Task: estimate the ωB97M-V/SMD//B3LYP-D4 result for the aqueous cleavage of the Si-Ge bond of SiH(GeH3)F-GeH3 (a cluster model of SiGe) by OH⁻ (3 further explicit waters, etchant at 1 mol/L, associative path) (remark: this method missed its lab check; the change with temperature is unreliable; ωB97M-V's barriers for Ge and SiGe are far above those from measured etch rates).
Answer: log10 of the Eyring rate per bond in s⁻¹ (80 °C, 1 mol/L of etchant) 6.5

Q: What does r2SCAN+rVV10 give for the band of the C-C stretch of CH3 bonded to C (one mode per cell) at the reacting site before the step Et* → CH2=CH2* + H* (earlier: Et is adsorbed alone) on clean (110) surface of molybdenum (1.1 nm² per periodic cell)?
A: The mean length of the stretching bonds is 1.517 Å and the Cartesian force constant between the bond's two atoms (along the bond) is 16.9 eV/Å².

Task: estimate the HSE06 result for a Sn–Ti defect pair (Sn_Hf–Ti_Hf) in monoclinic hafnium(IV) oxide (charge +1, spin 1/2, about C1 symmetry, nucleus: Sn with 7 O at 2.03 to 2.37 Å, part of the defect, 2.27 Å from the atom with the most spin).
Answer: net spin on the atom (in its Voronoi cell) -0.004 electrons, net s spin on the atom (in its PAW sphere) -0.002 electrons, net p spin on the atom (in its PAW sphere) -0.004 electrons and net d spin on the atom (in its PAW sphere) -0.002 electrons

Q: What does HSE06 give for interstitial hydrogen close to the interface between pseudomorphic In₀.₅Ga₀.₅As and InP(001) (8.9 Å into In₀.₅Ga₀.₅As from interface 1, charge +1 configuration bonded to 1 As, charge -1 configuration bonded to 1 Ga) (remark: one site in one model)?
A: The net spin moment (charge state -1) is 0.00 μB, the length of the H atom's shortest bond, to Ga (charge state -1) is 1.645 Å and the intrinsic atomic orbital (IAO) charge of the H atom (charge state -1) is -0.18 e.

Task: estimate the r2SCAN+rVV10 result for the band of the antisymmetric C-H stretch of CH3 bonded to C (8 modes per cell) at the reacting site after the step O-SiMe3* + [AlMe2(OiPr)]2 → O-Al2Me3(OiPr)2* + SiMe4 (earlier: SiMe3(NMe2) binds at O-H and loses NMe2 as HNMe2) on α-cristobalite SiO2(101) with 4.9 single silanols per nm² (1.6 nm² cell) (remark: such values missed their lab check in r2SCAN+rVV10; the product may have lower forms).
Answer: harmonic wavenumber (intensity-weighted mean) 3103 cm-1, anharmonic wavenumber (Morse estimate) 2975 cm-1 and harmonic wavenumber with D in place of H 2298 cm-1

Task: estimate the rev-vdW-DF2//r2SCAN+rVV10 result for the reaction Si(SiH3)4(g) → Si(SiH3)3* + SiH3* (dissociative adsorption; the two halves go to facing atoms of two dimer rows) at whichever two nearby dimer atoms give the lowest path (bare Ge and bare Ge) on 2×1 reconstruction of the clean Ge(001) surface (in-plane supercell area 2.56 nm²) (remark: r2SCAN+rVV10 missed its lab check on barriers).
Answer: activation barrier (from the adsorbed state) 0.72 eV, transition-state energy (relative to the separated reactants) -0.02 eV, reverse barrier 1.66 eV and overall barrier (largest rise from any state to a later one) 0.72 eV

Q: What does PBEsol (partly with r2SCAN force constants) + T-matrix and Boltzmann transport give for an interstitial Zn atom (Znᵢ) in magnesium monoxide (neutral point defects, number density 1·10²⁰ cm⁻³) (remark: the same calculation in r2SCAN missed its lab check)?
A: The lattice thermal conductivity at 300 K (free paths limited by boundaries to 20 nm) is 13.3 W/(m K), the lattice thermal conductivity at 300 K (free paths limited by boundaries to 100 nm) is 18.5 W/(m K) and the lattice thermal conductivity at 300 K (free paths limited by boundaries to 1000 nm) is 23.4 W/(m K).

Q: What does rev-vdW-DF2 give for substrate-free 1L 2H-MoS₂ containing an intralayer Re interstitial (remark: the same atoms are lower as another defect; not checked against measurements)?
A: The binding energy of the free neutral atom to the sheet (positive if bound) is 2.83 eV.

Q: What does rev-vdW-DF2 give for the reaction Co(CO)4* → Co(CO)3* + CO* on Co/Si-terminated CoSi(100) precovered with 6.8 Cl per nm² (1.17 nm² cell) (remark: this method missed its lab check on clean surfaces' barriers; the surface itself rearranges; the layer rearranges into a higher form than its reference, and a lower one may exist; the clean surface's value is doubtful)?
A: The energy of the transition state less that on the clean surface, both relative to the gas is 0.97 eV.

Task: estimate the HSE06 result for Y on Al's site next to a vacancy of O in alpha-Al2O3 (space group R-3c) (in its lowest form at each charge) (remark: the supercell may bias an open shell's anisotropy; not checked against measurements).
Answer: slope of the formation energy with tensile biaxial strain in the (001) plane (charge +1, Fermi level at the valence band top) -246 meV/%, slope of the formation energy with tensile strain under uniaxial stress along [100] (charge +1, Fermi level at the valence band top, minimum over orientations) -102 meV/% and slope of the formation energy with tensile strain under uniaxial stress along [100] (charge +1, Fermi level at the valence band top, maximum over orientations) -63 meV/%

Task: estimate the DLPNO-CCSD(T)/CBS//B3LYP-D4 plus ωB97M-V/SMD solvation result for the aqueous cleavage of the Si-Si bond of Si(SiH3)2(OH)-SiH3 (a cluster model of silicon) by NH3 (3 further explicit waters, etchant at 1 mol/L, associative path) (remark: this method missed its lab check; rough, as its top isn't a saddle).
Answer: Gibbs energy barrier at 25 °C (largest rise from the reactants or any minimum reached first) 130.2 kJ/mol and log10 of the Eyring rate per bond in s⁻¹ (25 °C, 1 mol/L of etchant) -10.0

Q: What does r²SCAN give for an O atom (bonded to 2 In and 1 Zn; 3.98 Å from the defect) at an O vacancy with one H 2.2 Å away (charge -1; as H on metal; the missing O was bonded to 2 In and 1 Zn; the metals nearest to the vacant site are In at 1.6 Å, Zn at 1.7 Å, In at 2.4 Å, Ga at 3.3 Å and In at 3.5 Å) in a-In–Ga–Zn–O with cation ratio In:Ga:Zn = 3:1:1 (remark: such values missed their lab check; a learned potential made the glass; it may ionize in a larger cell; metals trap two of the electrons, and in HSE06 such forms are almost never as stable as charge +1)?
A: The quadrupole coupling C_Q of ¹⁷O is 3.70 MHz and the field-gradient asymmetry η is 0.54.

Q: What does transition-state theory on PBEsol with r2SCAN+rVV10's prefactor give for a single In adatom at a square-microfacet (A-type) step on the Cu(111) surface (remark: the same calculation in r2SCAN+rVV10 missed its lab check on barriers)?
A: The rate per path of hopping along the step's foot (25 °C) is 4e+09 s⁻¹, the rate per path of hopping along the step's foot (100 °C) is 1.3e+10 s⁻¹ and the rate per path of hopping along the step's foot (250 °C) is 5.5e+10 s⁻¹.

Task: estimate the RPBE result for W diffusion along the Σ11 (113)[11̄0] symmetric tilt grain boundary in fcc Ir (remark: the same calculation in r2SCAN missed its lab check).
Answer: activation energy including any defect formation (along [1-10]) 2.75 eV, activation energy including any defect formation (along [33-2]) 4.04 eV, activation energy in the easiest direction minus the bulk's -1.83 eV and activation energy in the easiest direction minus the bulk's, plus the segregation energy -1.88 eV

Task: estimate the r2SCAN on r2SCAN+rVV10 geometries result for a free-standing (111) film of 6 cation layers cut from polar orthorhombic (Pca21) ZrO2 (polar axis c, with 1 × (OH⁻ added on the positive face and H⁺ added on the negative face), doped with 2 Gd for Zr and 1 O vacancy per 46 Å² cell, dopants in the outermost cation layer at the polarization's positive face) (remark: not checked against measurements; includes a lasting rearrangement of the host).
Answer: solution energy (taking up bixbyite Gd2O3 and giving off monoclinic ZrO2) -0.863 eV per Gd

Task: estimate the r2SCAN ΔSCF on r2SCAN+rVV10 geometries result for an N atom (bonded to 2 C and Hf, and to Ru of the surface; one of 3 alike) of intact adsorbed Hf(NEt2)4 on clean (0001) surface of ruthenium (surface coverage 0.63 nm⁻²) (remark: not checked against measurements).
Answer: core-level N 1s binding-energy shift (relative to N bonded to 2 C and Hf in gaseous Hf(NEt2)4, after adding the adsorbate-free surface's work function) 1.01 eV, initial-state part of the N 1s shift (relative to N bonded to 2 C and Hf in gaseous Hf(NEt2)4, after adding the adsorbate-free surface's work function) 3.14 eV and final-state (screening) part of the N 1s shift (relative to N bonded to 2 C and Hf in gaseous Hf(NEt2)4, after adding the adsorbate-free surface's work function) -2.13 eV

Q: What does DD-r2SCAN give for a Ca–Ti defect pair (Ca_Ga–Ti_Ga) in beta-gallium sesquioxide (minimum-energy configuration at every charge state) (remark: not checked against measurements)?
A: The relaxation volume (charge 0) is 13.4 Å³, the slope of the formation energy with tensile biaxial strain in the (001) plane (charge 0) is -263 meV/% and the slope of the formation energy with tensile strain under uniaxial stress along [100] (charge 0) is -57 meV/%.

Task: estimate the HSE06 result for interstitial H in amorphous In-Sc oxide (In:Sc = 5:1) (remark: a learned potential made the glass; not checked against measurements; in r2SCAN it would probably ionise first at some sites).
Answer: standard deviation over sites of the lowest single-hop barrier (charge -1, H moves among the metals) 0.34 eV

Task: estimate the r2SCAN on HSE06 geometries result for Au on the Al site (Au_Al) in aluminium nitride (charge 0, spin 1, about C1 symmetry, nucleus: Au with 4 N at 2.11 to 2.18 Å, part of the defect and with the most spin).
Answer: net spin on the atom (in its Voronoi cell) 0.619 electrons

Task: estimate the r2SCAN+rVV10 result for a Hf atom (bonded to 4 I, and to N of the surface) of intact adsorbed HfI4 on clean (100) facet of the cubic polymorph of TaN (distorted structure) (surface coverage 0.65 nm⁻²) (remark: the thin slab distorts; the surface is metastable, as it has a lower form).
Answer: shortest bond length Hf-I 2.85 Å, longest bond length Hf-I 2.88 Å, bond length Hf-N (to the surface) 2.08 Å and height above the adsorbate-free surface's top heavy atom 1.6 Å

Q: What does ωB97M-V//r2SCAN+rVV10 give for the reaction Sc(acac)* + Hacac(g) → Sc(acac)2* + H* (on O) at a top Sc atom (originally bonded to 5 O) on bare bixbyite Sc2O3(111) (1.67 nm² cell) (remark: not checked against measurements; a state may be metastable)?
A: The reaction energy of the ligand's uptake is -1.67 eV.

Q: What does B3LYP-D4/C-PCM give for the first transition state in the aqueous cleavage of the Zr-O bond of Zr(OSiH3)2(OH)-OSiH3 (a cluster model of a silicate of Zr) by HF (3 further explicit waters, etchant at 1 mol/L, a path on which the metal first binds the new group; at this point: Zr-F forms)?
A: The Zr-O distance (bond to the leaving group) is 2.002 Å, the magnitude of the imaginary frequency is 189 cm-1, the Zr-F distance (forming bond) is 2.722 Å and the angle between the forming bond and the bond to the leaving group is 135 degrees.

Task: estimate the PBEsol result for GaN in the flat-layer P6_3/mmc-type hexagonal structure (planarity imposed), with Ca on 16.7% and Zr on 16.7% of cation sites (ε_xx = ε_yy = -2% referred to the wurtzite phase's (0001) plane, one SQS realization, Ga₃₂Ca₈Zr₈N₄₈) (remark: not checked against measurements).
Answer: lattice constant a 3.289 Å and lattice constant c 5.415 Å

Task: estimate the HISS result for V_N + F near the HfO₂/GaN(0001) interface (at a depth of 1.5 Å in GaN, measured from interface 1 between its Ga face (0001) and HfO₂) (remark: one site in one model; includes a wider rearrangement of the stack; its depth differs with its charge; not checked against measurements).
Answer: binding energy (positive if bound) relative to a free F atom (charge 0 before and after) 5.48 eV

Task: estimate the rev-vdW-DF2 result for PH2 adsorbed on Co/Si-terminated CoSi2(110).
Answer: shortest bond from adsorbate P to surface Co 2.19 Å, shortest bond from adsorbate P to surface Si 2.27 Å and P-H bond length within the adsorbate 1.42 Å

Task: estimate the r²SCAN result for an O atom (bonded to 3 In and 1 Ga; 3.02 Å from the defect) at an O vacancy (charge +2; the missing O was bonded to 2 In and 1 Ga; nearest metals In at 1.9 Å, In at 2.3 Å, Ga at 2.6 Å, Ga at 3.1 Å and In at 3.2 Å) in amorphous indium gallium oxide with an atomic In:Ga ratio of 1:1 (remark: not checked against measurements; a learned potential made the glass; without the cell's charged background, about 0.2 eV higher per unit of positive charge; with the core hole its sign may differ).
Answer: initial-state O 1s binding-energy shift (relative to its element's mean in the defect-free film) -0.73 eV and initial-state O 1s binding-energy shift (relative to the same atom without the defect) -0.28 eV

Q: What does r2SCAN+rVV10 give for (001)-oriented polar orthorhombic Hf₀.₅Zr₀.₅O₂ (space group Pca2_1) between short-circuited nitrogen-terminated TiN(111) electrodes (8 cation planes thick, ordered alloy, rock-salt TiN strained to fit the film, abrupt single-domain model, polarization counted from cubic fluorite, at the interface that the polarization points away from) (remark: not checked against measurements; an electrode reconstructed)?
A: The distance from the film's outermost cations to the electrode's first plane is 3.66 Å, the buckling of the electrode's first plane is 0.26 Å, the Bader charge of the nearer half of the electrode is 2.69 e/nm², the mean Bader charge of the film's outermost O is -1.28 e and the greatest height of the film's O beyond its outermost cations is 1.37 Å.

Task: estimate the r2SCAN+rVV10//rev-vdW-DF2 result for C₂H₅ on PF₃-precovered Rh(111) (3.0 PF₃/nm²) (slab cell with a surface area of 1.01 nm²) (remark: the same calculation in rev-vdW-DF2 missed its lab check on clean surfaces; the slab's lower magnetic state isn't used).
Answer: formation energy (against CH4(g) and H2(g)) 0.88 eV and change in adsorption energy from the clean surface (positive if weaker) -0.06 eV

Q: What does binary-encounter-Bethe (BEB) theory on G0W0 levels//ωB97X-D3(BJ) give for gaseous W(iPr)F5 (name: pentafluoro(isopropyl)tungsten) (remark: not checked against measurements)?
A: The electron-impact ionization rate coefficient (Maxwellian electrons, kT = 2 eV) is 1.2e-16 m³/s, the electron-impact ionization rate coefficient (Maxwellian electrons, kT = 3 eV) is 1.5e-15 m³/s, the electron-impact ionization rate coefficient (Maxwellian electrons, kT = 5 eV) is 1.4e-14 m³/s and the electron-impact ionization rate coefficient (Maxwellian electrons, kT = 10 eV) is 9.2e-14 m³/s.

Task: estimate the DD-PBE0 on HSE06 geometries result for a N–N defect pair (N_O–N_O) in zirconium(IV) silicate (space group I4₁/amd, tetragonal) (charge +1, spin 1/2, about C1 symmetry, nucleus: O with 1 Si at 1.61 Å and 2 Zr at 2.15 to 2.31 Å, 2.83 Å from the atom with the most spin) (remark: a lower, rearranged state exists).
Answer: isotropic ¹⁷O hyperfine coupling a -3.53 MHz, axial ¹⁷O hyperfine coupling b (A∥ = a + 2b) -2.71 MHz, quadrupole coupling eQVzz/h of ¹⁷O -2.79 MHz and net spin on the atom (in its Voronoi cell) 0.014 electrons

Task: estimate the LC-ωPBE-D3(BJ)/SMD//B3LYP-D4 result for the Si-O hydrolysis step in acidic wet etching of SiO₂ (modeled by the Si(OSiH₃)F₂-OSiH₃ cluster) with aqueous H₃O⁺ (2 additional explicit H₂O, etchant at 1 mol L⁻¹, associative reaction path) (remark: this method missed its lab check; the change with temperature is unreliable; a lower path may exist; probably too high, as the hydronium must stay beside the bond).
Answer: log10 of the Eyring rate per bond in s⁻¹ (80 °C, 1 mol/L of etchant) -1.3 and log10 of the Eyring rate per bond in s⁻¹ (160 °C, 1 mol/L of etchant) -0.3

Task: estimate the r2SCAN ΔSCF result for Sn on In's site next to a vacancy of In in zinc-blende InP (space group F-43m) (charge -2, atom: P with 1 Sn at 2.49 Å and 2 In at 2.56 Å, 2.3 Å from the defect) (remark: such values missed their lab check, which had only other elements; one k-point can split like atoms by about 0.3 eV).
Answer: core-level P 2p binding-energy shift (relative to the perfect crystal) -0.56 eV, initial-state part of the P 2p shift (relative to the perfect crystal) -0.54 eV and final-state (screening) part of the P 2p shift (relative to the perfect crystal) -0.02 eV